Computed values

compound & symmetry & system & theory & remark & result \\
\hline
IrMg$_3$Zn$_8$ & Cm & V$_{\mathrm{Zn}}^{×}$ center (site 3 of 4), 36-atom supercell, referenced to the pure elements & DFT-LDA & doubtful: it includes the strain energy of another functional's geometry & formation energy E$_f$ 1.03 eV \\
CPSc$_3$ & Cmcm & F$_{\mathrm{C}}$ center, site fraction 1/6 & HSE06 hybrid DFT & doubtful: it includes the strain energy of another functional's geometry & substitutional energy -3.46 eV \\
Rb2PdO2 & Immm & (010) surface, 12.3 Å film & HSE06 hybrid DFT & - & surface energy 0.74 J/m² \\
MoSiV$_2$ & Ama2 & - & PET-MAD-S 1.6 (machine-learned potential) & - & minimum optical phonon frequency ω$_{min}$ at the Γ point (imaginary modes negative) 188.7 cm^-1 \\
Fe2Ir & C2/m & (001) surface, 17.5 Å film & r²SCAN+rVV10 & - & near-Fermi-level density of states (DOS, window half-width ≈ 0.2 eV) 0.704 states/eV per atom; spin polarization around the Fermi energy -29.03 %; maximum spin magnetic moment on a single atom 3.233 Bohr magnetons \\
CoAg2Cu3 & P-3m1 & - & EAM (force field) & - & G$_{VRH}$ 34.08 GPa; Young's modulus (Voigt–Reuss–Hill average) 93.49 GPa; elastic stiffness coefficient c$_{11}$ 176.5 GPa; elastic stiffness coefficient c$_{12}$ 94.99 GPa; elastic stiffness coefficient c$_{13}$ 85.09 GPa; elastic stiffness coefficient c$_{33}$ 210.5 GPa \\
PdTa & P4/nmm & W$_{\mathrm{Pd}}$ center, 6.25% W substitution & v2-sregTM & - & near-Fermi-level density of states (DOS, window half-width ≈ 0.4 eV) 0.596 states/eV per atom \\
CdHg$_6$SeTe$_6$ & Imm2 & - & BLYP & - & calculated energy band gap 0.00 eV \\
(100)-oriented AlPt$_5$Zn$_2$ surface & Pbam & 13.5 Å slab & HISS & - & work function Φ 5.00 eV \\
CrO$_6$Pd$_2$ & - & Cr$_{\mathrm{Pd}}^{×}$ center in a sheet, 27-atom supercell & r2SCAN meta-GGA & - & M$_{tot}$ per cell 8 Bohr magnetons; maximum spin magnetic moment on a single atom 1.969 Bohr magnetons \\
Ti7PtC5 & Cm & close pair & r2SCAN meta-GGA & - & near-Fermi-level density of states (DOS, window half-width ≈ 0.4 eV) 0.499 states/eV per atom; pair association energy (negative favors association) 0.848 eV \\
AgAuSc & - & (110)-oriented film, roughly 7 Å in thickness, outermost Ag sites occupied by Cd & HISS & - & work function Φ 4.37 eV \\
CuRh$_2$Sn$_2$ & Pmma & Sn$_{\mathrm{i}}^{×}$ center, 30-atom supercell, referenced to the pure elements & PET-OMAD-S (machine-learned potential) & - & formation energy E$_f$ 0.46 eV \\
(10$\bar{1}$1)-oriented AlB2-type B$_2$Zr surface & - & 12.9 Å slab & HSE06 hybrid DFT & - & calculated energy band gap 0.00 eV \\
(10$\bar{1}$1)-oriented P$_2$SbSn$_4$ surface & R$\bar{3}$m & 7.0 Å slab & DFT (PBEsol) & - & work function Φ 4.54 eV \\
Ag$_2$CaMg$_5$ & Immm & - & mBEEF & - & calculated energy band gap 0.00 eV \\
LuF3 & Pm-3m & neutral F vacancy, 32-atom cell & N12 & doubtful & M$_{tot}$ per cell 0.333 Bohr magnetons \\
(100)-oriented CuRh$_3$ surface & I4/mmm & 3.7 Å slab & optB88-vdW & - & near-Fermi-level density of states (DOS, window half-width ≈ 0.2 eV) 1.872 states/eV per atom \\
BiO$_6$Ru$_2$Sc & R3 & O$_{\mathrm{i}}^{×}$ center, 30-atom supercell & DFT-LDA & doubtful: the average over energy may be far from the value at the Fermi level itself, and can even change the other way & near-Fermi-level density of states (DOS, window half-width ≈ 0.4 eV) 0.624 states/eV per atom \\
AlPdRhZn & P4mm & - & BEEF-vdW & - & near-Fermi-level density of states (DOS, window half-width ≈ 0.2 eV) 0.322 states/eV per atom; mean magnitude of the group velocity on the Fermi surface 5.809 10⁵ m/s \\
(100)-oriented BaPt$_4$Si$_4$ surface & I4/m & 12.7 Å slab & DFT (PBEsol) & doubtful & near-Fermi-level density of states (DOS, window half-width ≈ 0.2 eV) 0.368 states/eV per atom \\
Hf2Co5B4 & Fmmm & - & r2SCAN meta-GGA & - & cell parameter a 4.851 Å; lattice constant b 8.709 Å; c-axis lattice parameter 10.66 Å \\
GeNb & - & (001)-oriented film, roughly 10 Å in thickness, outermost Nb sites occupied by Mn & DFT (PBEsol) & - & net magnetic moment μ 0.37 μ_B/atom \\
CdCl$_6$SbTl & P312 & H$_{\mathrm{i}}^{×}$ center, 27-atom supercell, referenced to the pure elements & HSE06 hybrid DFT & doubtful: it includes the strain energy of another functional's geometry & formation energy E$_f$ 1.45 eV \\